r2SCAN predicts that an O atom (bonded to 3 Ga; 2.77 Å from the defect) at an O vacancy holding one H (charge +1; as H on metal; the missing O was bonded to 3 Ga; nearest metals Ga at 2.0 Å, Ga at 2.0 Å, Ga at 2.2 Å, Ga at 3.1 Å and Ga at 3.3 Å) in a-Ga<sub>2</sub>O<sub>3</sub> (remark: not checked against measurements; a learned potential made the glass; without the cell's charged background, about 0.2 eV higher per unit of positive charge; with the core hole its sign may differ) has an initial-state O 1s binding energy relative to the average for oxygen in the defect-free film of 0.44 eV and an initial-state O 1s core-level binding energy shift relative to the same atom in the defect-free structure of 0.04 eV.

r2SCAN predicts that Sc on Hf's site next to interstitial H in monoclinic HfO2 (space group P21/c) (in its lowest form at each charge) (remark: not checked against measurements) has a relaxation volume in charge state 0 of 0.0 Å^3, a formation energy sensitivity to equibiaxial tensile strain in the (001) plane for the defect with charge 0, ∂E<sub>form</sub>/∂ε of -44 meV/% and a formation energy change per unit tensile strain under [100] uniaxial stress, defect charge 0 of -17 meV/%.

r²SCAN ΔSCF on HSE06 geometries predicts that an O atom (bonded to 2 Si at 1.59 to 1.72 Å with an angle of 133°; 2.3 Å from the defect's centre; 1.2 Å into the amorphous SiO2 from the interface) at interstitial H (charge -1; 0.1 Å into the Si0.75Ge0.25 from the interface) in a stack of SiO<sub>2</sub> on (110)-oriented Si<sub>0.75</sub>Ge<sub>0.25</sub> strained to match the silicon lattice (remark: atoms' shifts narrowly missed their lab check; one small model of the interface) has an O 1s binding energy shift with respect to the same atom without the defect of -1.26 eV.

r²SCAN+rVV10 predicts that the etch step (*N)2(*NH)SiF + CF4(g) → (*N)2SiF2 + *NH(CF3) (CF4 breaking the Si-N back bond (to *NH)) on β-phase Si<sub>3</sub>N<sub>4</sub> (0001) surface functionalized with fluorine at 6.0 atoms/nm² and NH at 6.0 groups/nm² (1.50 nm² surface cell) (remark: a structure isn't fully relaxed) has a ZPE(TS) − ZPE(adsorbed reactant) of -0.03 eV and a zero-point energy correction to the TS energy with respect to the isolated reactants of -0.01 eV.

r²SCAN+rVV10 gives zincblende Al<sub>0.75</sub>Sc<sub>0.25</sub>N containing substitutional Si (4.17 at.%, cation basis) and C (4.17 at.%, anion basis) (fully relaxed Al<sub>34</sub>Sc<sub>12</sub>Si<sub>2</sub>C<sub>2</sub>N<sub>46</sub> supercell, one special quasi-random structure) (remark: not checked against measurements) a lattice parameter a of 4.489 Å.

r2SCAN gives an O atom (bonded to 2 In, 1 Ga and 1 Zn; 2.78 Å from the defect) at an O vacancy holding one H (charge +1; as H on metal; the missing O was bonded to 1 In, 1 Ga and 1 Zn; nearest metals Zn at 1.9 Å, In at 2.2 Å, In at 3.0 Å, Zn at 3.1 Å and Zn at 3.1 Å) in non-crystalline In–Ga–Zn oxide with [In]:[Ga]:[Zn] = 2:1:3 (remark: not checked against measurements; a learned potential made the glass; includes a lasting rearrangement of the glass; without the cell's charged background, about 0.2 eV higher per unit of positive charge; with the core hole its sign may differ) an initial-state O 1s binding energy relative to the average for oxygen in the defect-free film of 0.29 eV and an initial-state O 1s core-level binding energy shift relative to the same atom in the defect-free structure of -0.03 eV.

rev-vdW-DF2 predicts that the reaction acac* → CH3C(CH)O* + CH3CO* on Al-terminated NiAl(100) (acac: acetylacetonate) (remark: the barrier may be too low, as DFT didn't follow the whole path) has a d(C–C) at the saddle point for the bond being cleaved of 2.23 Å, a TS imaginary mode frequency with a frozen slab (absolute value) of 174 cm-1, a net atomic Bader charges summed over the adsorbate in the transition state of -2.43 e and a ZPE correction to E<sub>a</sub>,fwd of 0.00 eV.

r²SCAN+rVV10 gives the reaction 1/2 N2(g) → N(surface) on bare W(110) following nitrogen adsorption, 1.2 × 10¹⁴ cm⁻² N added (0.85 nm² surface cell) (remark: this method missed its lab check) an avg. reaction energy, zero to current coverage of -2.16 eV.

HSE06 on r²SCAN+rVV10 geometries predicts that a single quintuple layer of Al<sub>2</sub>SeTe<sub>2</sub> in the α-In<sub>2</sub>Se<sub>3</sub> type with Se-Al-Te-Al-Te atomic sheets from the bottom (polar form = fourfold metal below, reversed form = fourfold metal above, evaluated at the polar form's lattice) (remark: not checked against measurements) has an energy relative to the polar phase of 81.70 meV per 5-atom cell and an electrostatic potential difference (top vacuum minus bottom vacuum) of 1.776 V.

PBE0-D3(BJ) on r²SCAN+rVV10 geometries predicts that the reaction Si-O + NH3 → Si-NH2 + H-O of one molecule with one Si-O bond in TiSi<sub>2</sub>O<sub>6</sub> (amorphous) (for one 1.64 Å Si–O bond chosen for a low-energy transition state, attacked Si bonded to 4 O, leaving O bonded to 1 Si and 1 Ti with a bond angle of 140°) (remark: barely checked against measurements; a learned potential made the glass; probably about 0.2 eV too low, to judge by coupled cluster on molecules; the search is unsure in glasses with a metal) has a TS energy (relative to the isolated molecule and bare glass) of -0.18 eV.

PBEsol on HSE06 geometries predicts that As<sub>Si</sub>-Ti<sub>Si</sub> in 4H-SiC (4H polytype, charge 0, spin 1/2, on the hexagonal site of Si and the quasi-cubic site of Si, about Cs symmetry, nucleus: Ti with 4 C at 2.01 to 2.13 Å, part of the defect and with the most spin) has a Voronoi spin population of the atom of 0.612 electrons.

RPBE on rescaled r²SCAN geometries predicts that a freestanding 1.58-nm-diameter nanowire oriented along the [110] direction of TiN (space group Fm-3m) (62-atom Ti<sub>31</sub>N<sub>31</sub> repeat unit, axial transport at 300 K) (remark: not checked against measurements) has a conductance in the ballistic limit of 9.95 G₀, an area-specific ballistic conductance G<sub>bal</sub>/A of 0.385 ×10¹⁵ S/m², a ballistic conductance per unit area relative to bulk of 0.313, a conductivity ratio σ/σ<sub>bulk</sub> assuming equal, constant relaxation times of 0.139 and a percentage of ballistic conductance carried by majority-spin electrons of 46 %.

HSE06 predicts that the Mo<sub>Ti</sub> defect in anatase (TiO<sub>2</sub>) (μ<sub>i</sub> = μ<sub>i</sub>(pure element) for every species) (remark: a hybrid suits this metal reservoir poorly; not checked against measurements) has a formation energy (charge +2, Fermi level at VBM) of -1.51 eV and a formation energy (charge +1, Fermi level at VBM) of 1.30 eV.

optB86b-vdW on r²SCAN geometries predicts that vacancy-mediated vanadium diffusion in NbAl<sub>3</sub> (space group I4/mmm) (at an Al lattice site with a paired Al vacancy, rich limits bounded by the pure elements or by spontaneously forming vacancies, no competing compounds included) (remark: the same calculation in r2SCAN missed its lab check; an upper bound; diffusion in real samples may be far faster) has an activation energy of diffusion with equilibrium vacancies, Nb-rich of 2.45 eV and an activation energy of diffusion with equilibrium vacancies, Al-rich of 3.01 eV.

optB88-vdW//rev-vdW-DF2 predicts that the reaction Mo(PhEt)2* + O* → Mo(PhEt)* + cyclo[C(CH2CH3)(O)CHCHCHCHCH]* on Mo(110) precovered with 9.1 O per nm² (1.75 nm² cell, PhEt: ethylbenzene) (remark: the same calculation in rev-vdW-DF2 missed its lab check on clean surfaces' barriers; includes a transfer of charge that depends on the cell, and is probably overstated; the path may rise further; only an estimate, as no saddle converged) has an activation barrier with respect to the separately adsorbed reactants of 1.89 eV.

r²SCAN ΔSCF on r²SCAN+rVV10 geometries gives an O atom (in C6H18N3O3Zr; bonded to O and C; accepting an H bond from O) of the adsorbed product of the step O-Zr(NMe2)3* + O3 → O-Zr(NMe2)2(NMeCH2-OOOH)* (earlier: Zr(NMe2)4 binds at O-H and loses NMe2 as HNMe2) on (101) face of alpha-cristobalite SiO<sub>2</sub> carrying 4.9 hydroxyls per square nanometre as single silanols (θ = 0.61 nm⁻²) (remark: its lab check passed, but had no case like this; the product may have lower forms) an initial-state contribution to the O 1s core-level shift relative to the substrate peak of 1.83 eV.

TASK on r²SCAN geometries predicts that Si<sub>3</sub>Ge:Sb (P-4m2, [Sb] = 1.9×10²⁰ cm⁻³, 0.521% of Si sites) (ordered alloy, periodic neutral dopants, 2Si+2Ge neighbor site, undoped r2SCAN lattice parameters, site sym. mm2, w/o SOC) (remark: the same calculation in HSE06 missed its lab check; another form is close in energy, and other methods may prefer it) has an optical effective mass m*<sub>opt</sub> from rigidly filling the undoped host's conduction band with as many electrons of 0.446 m₀ and an unscreened plasma energy of the undoped host in the rigid-band approximation at the same electron concentration of 0.763 eV.

HSE06 predicts that substitutional Si_Ti in the TiN(001)-electrode/a-HfO<sub>2</sub>/TiN(001)-electrode stack (in the interfacial atomic layer of the electrode at interface 1, 5 N and 1 O nearest neighbours, areal density 8.6×10¹³ cm⁻²) (remark: one site in one model) has a charge state of the Si atom by Bader charge partitioning of 3.08 e.

r2SCAN predicts that Zn2SnO4 (P4122) with Ge on 3.12% of the Zn sites (7.7×10²⁰ cm⁻³) (periodic array of neutral dopants, site beside 6 O, at the undoped r2SCAN lattice, site symmetry 2, no spin-orbit coupling) (remark: the same calculation in HSE06 missed its lab check; another form is close in energy, and other methods may prefer it; the Fermi level is uncertain) has a Fermi level relative to the valence band maximum of 3.254 eV and an absorption-edge blueshift of 1.242 eV.

RPBE + defect scattering theory predicts that N<sub>i</sub>-V<sub>Zr</sub> in ZrAl (space group Cmcm) (in a hole beside the vacant site) (remark: not checked against measurements; another form has nearly the same energy) has an isotropic average of the dilute-limit defect resistivity per at.% of 51.2 μΩ cm per at.%.

ωB97X-D3(BJ) predicts that the transition state of the gas-phase ligand exchange Ir(acac)(CO)2 + AlH(CH3)2 → IrH(CO)2 + Al(acac)(CH3)2 (singlet path, step 1 of 2; acac: acetylacetonate) has an imaginary frequency magnitude of 60 cm-1 and a Hirshfeld partial charge summed over the first reactant's atoms of 0.13 e.

r²SCAN on r²SCAN+rVV10 geometries gives a Cl atom (bonded to Ga) of intact adsorbed GaCl3 on clean NiSi(010) slab (Miller indices referred to the Pnma cell with b shortest) (θ = 0.89 nm⁻²) (remark: the thin slab distorts; the surface is metastable, as it has a lower form; partly dissociated, with a bond stretched by over 18%; at best metastable, as a reacted form is lower) a ground-state partial charge on Cl from Bader analysis of -0.57 e.

ωB97M-V/SMD//B3LYP-D4 predicts that the OH⁻ cleavage TS of the Sc-N bond of the ScN cluster model ScCl<sub>2</sub>(H<sub>2</sub>O)-NHSc(OH)<sub>2</sub>(H<sub>2</sub>O) in aqueous solution (3 further explicit waters, etchant at 1 mol/L, hydrolysis; at this point: Sc-N breaks and H transfer) has a WBI of the Sc–N bond to the leaving group of 0.17, a partial charge on the central Sc from IAO population analysis of 1.14 e and a leaving N atom charge (IAO) of -0.94 e.

r2SCAN gives AlN in the NaCl (B1) structure containing 8.33% gallium and 8.33% gadolinium on the metal sites (fully relaxed Al<sub>40</sub>Ga<sub>4</sub>Gd<sub>4</sub>N<sub>48</sub> supercell, one special quasi-random structure) (remark: not checked against measurements) a lattice parameter a of 4.168 Å.